Computed values

Within optB88-vdW//rev-vdW-DF2, CH3O(ads) on Al-terminated CuAl2(001), θ phase (remark: the same calculation in rev-vdW-DF2 missed its lab check) is found to have a formation energy referenced to gas-phase CH4, H2O and H2 of -0.58 eV.
Within RPBE//rev-vdW-DF2, atomic H adsorbed on Mo(110) precovered with 10.7 Si per nm² (1.12 nm² cell) (remark: the same calculation in rev-vdW-DF2 missed its lab check on clean surfaces) is found to have a formation energy w.r.t. H2 gas of -0.41 eV and a ΔE_ads relative to the clean surface (positive = weaker adsorption) of 0.17 eV.
Within rev-vdW-DF2, the CH3N(CH)CHCN(CH3)CH3/Co(0001) adsorption system (remark: this method missed its lab check) is found to have a formation energy referenced to gas-phase CH4, NH3 and H2 of 5.94 eV.
Within rev-vdW-DF2, the WCl/W(110) adsorption system (remark: this method missed its lab check; some starts fell apart, so it may be short-lived) is found to have a ΔE_f (vs. W(s), HCl(g), H2(g)) of -0.66 eV.